Computed values

Calculations on KAgOsBr6 (#149) with r2SCAN+rVV10 yield a size of the spin moment per osmium atom with spin-orbit interaction included of 1.07 μ_B.
Calculations on GdInPo2 (#166) with r2SCAN+rVV10 yield a size of the spin moment per gadolinium atom with spin-orbit interaction included of 7.04 μ_B.
With DFT-r2SCAN, we obtain for KBaNpO4 (#107) a size of the spin moment per neptunium atom with spin-orbit interaction included of 1.62 μ_B and a total spin magnetic moment with spin-orbit coupling of 1.91 μB per formula unit.
With r2SCAN+rVV10, we obtain for Sr2U3S8 (#12) a size of the spin moment per uranium atom with spin-orbit interaction included of 1.78 μ_B and a total spin magnetic moment with spin-orbit coupling of 5.67 μB per formula unit.
Calculations on Na2RhNpSe4 (#10) with DFT-r2SCAN yield a size of the spin moment per neptunium atom with spin-orbit interaction included of 3.16 μ_B.
Calculations on YPu3N4 (#65) with DFT-r2SCAN yield a size of the spin moment per plutonium atom with spin-orbit interaction included of 4.04 μ_B, a size of the spin moment per nitrogen atom with spin-orbit interaction included of 0.16 μ_B and a total spin magnetic moment with spin-orbit coupling of 13.89 μB per formula unit.
With r2SCAN+U, we obtain for BaLaBiFeO6 (#8) a size of the spin moment per iron atom with spin-orbit interaction included of 3.86 μ_B and a total spin magnetic moment with spin-orbit coupling of 4.12 μB per formula unit.
Calculations on IrN2Cl4 (#2) with r2SCAN+rVV10 yield a size of the spin moment per iridium atom with spin-orbit interaction included of 0.35 μ_B.